When W4Cr2Al3C3 (C2/c) is calculated with r2SCAN meta-GGA, the formation energy from the elements is -0.06 eV atom⁻¹.
When CeRb$_3$F$_7$ (Cm, #8) is calculated with HSE06 hybrid DFT, the calculated smallest direct gap is 5.18 eV, the calculated band gap with SOC is 5.06 eV and the calculated lowest direct energy gap with spin–orbit effects is 5.06 eV.
We ran r2SCAN meta-GGA on NaSn2SbCl8 (P2/m) and found that its E$_g$ (r2SCAN, no SOC) is 2.23 eV.
We ran r2SCAN meta-GGA on CaAuO2 (C2/m) and found that its formation energy from the elements is -1.71 eV atom⁻¹.
When Rh2AuIn (P4/mmm) is calculated with r2SCAN meta-GGA, the Fermi-level density of states g(E$_F$) in the presence of SOC is 0.69 per eV per atom.
When Nb$_2$Mn$_3$Co$_3$O$_{16}$ (P1, #1) is calculated with HSE06 hybrid DFT, the calculated band gap is 2.57 eV.
We ran r2SCAN meta-GGA on NiSc$_2$ (Pnma, #62) and found that its Sc 3d PDOS per atom integrated over occupied states is 1.9, its occupied Sc 3d band center relative to the Fermi level is -1.43 eV, its Ni 3d PDOS per atom integrated over occupied states is 8.9 and its occupied Ni 3d band center relative to the Fermi level is -2.07 eV.
When Ga$_2$Zn$_2$Hf (Cmcm, #63) is calculated with r2SCAN meta-GGA, the distance between nearest zinc atoms is 2.59 Å, the first-neighbor distance r(Zn–Ga) is 2.73 Å, the distance between nearest gallium atoms is 2.75 Å and the first-neighbor distance r(Hf–Ga) is 2.76 Å.